Computed values

crystal	space group	case	functional	remark	result
Br⁺ fragment ion production via e⁻ + CFClBr₂ → CFClBr + Br⁺ + 2e⁻ in the gas phase	-	-	ωB97M-V//ωB97X-D3(BJ)	-	Eth (thermochemical, 0 K) 14.19 eV
SiC	P6₃mc	γ-line for a rigid shift of 1/3[21̄1̄0] on the (0001) plane, 4H polytype, in the shuffle set, with 2×10²⁰ free holes per cm³	LDA on r2SCAN geometries	not checked against measurements	unstable stacking energy, atoms relaxed only perpendicular to the fault plane 3985 mJ/m²